First-principles data

The reaction O-Sn(OMe)3* + H2O → O-Sn(OH)(OMe)2* + MeOH (co-reactant's ligand exchange; following O-H* + Sn(OMe)4 → O-Sn(OMe)3* + MeOH; the grafted Sn is bonded to two O and one OH of the surface) on hydroxylated β-Ga2O3(010), with 5.8 terminal OH and 5.8 bridging OH per nm² (1.37 nm² cell) was studied in r²SCAN+rVV10, where its TS distance between the H and O atoms that become bonded equals 1.21 Å, its TS distance between the Sn and O atoms that become bonded equals 2.25 Å, its TS bond length of the O–H bond that is cleaved equals 1.18 Å, its TS bond length of the Sn–O bond that is cleaved equals 2.23 Å and its lower bound on the magnitude of the imaginary frequency at the transition state equals 584 cm-1.